Simulation summary

With r2SCAN+rVV10, we obtain for the etch step (*CH2)SiF2(CH3) + HF(g) + NH3(g) → *CH3 + NH3(g) + SiF3(CH3)(g) (HF breaking the last Si-C back bond, with NH3 as the proton's relay) on α-cristobalite SiO$_{2}$(101) slab terminated by 4.9 single Si–OH groups per nm² of surface (1.63 nm² cell) a highest occupied orbital energy of the initial slab on the absolute vacuum scale of -8.05 eV, a slab LUMO energy vs. vacuum before the reaction step of -1.51 eV, an E$_{HOMO}$ of the reacted slab (E$_{vac}$ = 0, any gas product removed) of -7.99 eV and a lowest unoccupied eigenvalue of the reacted slab, referenced to the vacuum level, with no gas-phase products present of -1.36 eV.
With r2SCAN+rVV10, we obtain for the reaction SnCl2(g) + H* → SnHCl2* (insertion in a surface bond) at a surface Ge atom next to Ge on H-covered Si(001)-2×1 (2.36 nm² cell) (remark: its k-points omit Γ, so the gap may be too wide) a top of the slab's occupied states referenced to vacuum before the step of -5.38 eV and an energy of the slab's lowest unoccupied state relative to the vacuum level before reaction of -3.39 eV.